Calculated properties

Calculations on IrCo5 in P-62m, hexagonal (+2.4% shear deformation between [1-100] and [0001]) with HSE06 (remark: doubtful: the cell isn't fully relaxed) yield a net magnetic moment of 1.80 μB per atom.

With rVV10, we obtain for BaMn2Ge2 in I4/mmm, tetragonal (alternating spin-up and spin-down (110) planes) a net magnetic moment of 0.00 μB per atom.

Calculations on Li3CuF6 in R3 with r²SCAN (remark: doubtful: the cells may be in different spin or electronic states, so their differences needn't come from the stated change) yield a net magnetic moment of 0.20 μB per atom.

With GGA-PBEsol, we obtain for NaTbSe2 in R-3m, rhombohedral ((11-20)-plane biaxial strain: -1.5%) a net magnetic moment of 1.50 μB per atom.

With r2SCAN+SOC, we obtain for IrCoGa2 in P4/mmm, tetragonal a net magnetic moment of 0.15 μB per atom.

With HSE06, we obtain for ordered MnSe0.5Te0.5 in P3m1, trigonal (remark: not the ground state) a net magnetic moment of 2.50 μB per atom.

Calculations on SrVMnP2 in I-4m2, tetragonal with HSE06 (remark: doubtful) yield a net magnetic moment of 0.40 μB per atom.

With r2SCAN+SOC, we obtain for AuCu3-type UTl3 a net magnetic moment of 0.00 μB per atom.

Calculations on beta-O in R-3m, rhombohedral (under an applied pressure of 1 GPa) with LDA yield a net magnetic moment of 1.00 μB per atom.

With r²SCAN, we obtain for Co3Pt2PdNi2 in Pmmm, orthorhombic ([001] axis strained uniaxially by +2.4%) a net magnetic moment of 1.10 μB per atom.

With GGA-PBEsol, we obtain for FeTi2Ga2 in P4/mbm, tetragonal ((001)-plane biaxial strain: +1.5%) a net magnetic moment of 0.18 μB per atom.

With r2SCAN+D3(BJ), we obtain for V8O15 in P-1, triclinic ([010] axis strained uniaxially by +2.25%) a net magnetic moment of 0.43 μB per atom.

Calculations on MnNi2Ga3 in P4/mmm with r²SCAN (remark: not the ground state) yield a net magnetic moment of 0.00 μB per atom.

Calculations on Co8Ge in I4/mmm, tetragonal with AM05 yield a net magnetic moment of 1.27 μB per atom.

Calculations on IrCo2Ni8 in C2/m, monoclinic (-3% strain along [010], no Poisson relaxation) with GGA-PBEsol yield a net magnetic moment of 0.76 μB per atom.

With LDA (VWN), we obtain for FeIr2Zn in P4/mmm, tetragonal (remark: not the ground state) a net magnetic moment of 0.32 μB per atom.

With LDA, we obtain for BaYFe2O5 in P4/mmm (remark: not the ground state) a net magnetic moment of 0.79 μB per atom.

Calculations on VPtSe4 in C2/m, monoclinic with r2SCAN+rVV10 yield a net magnetic moment of 0.21 μB per atom.

With AM05, we obtain for CaScMn2Ge2 in P-3m1, trigonal (↑↑↓ spin order) a net magnetic moment of 0.38 μB per atom.

Calculations on TaNbMn2Ni4 in P4/mmm, tetragonal ([001] axis strained uniaxially by +0.5%) with GGA-PBEsol yield a net magnetic moment of 0.57 μB per atom.

Calculations on CrAu5As in P4/mmm, tetragonal with r²SCAN (remark: not the ground state) yield a net magnetic moment of 0.61 μB per atom.

With optPBE-vdW, we obtain for Mn2Co3In in Cmmm, orthorhombic a net magnetic moment of 1.36 μB per atom.

Calculations on Fe7Ru in Fm-3m with HSE12s yield a net magnetic moment of 3.08 μB per atom.

With LDA, we obtain for NaAc2FeSe6 in Fm-3m, cubic a net magnetic moment of 0.24 μB per atom.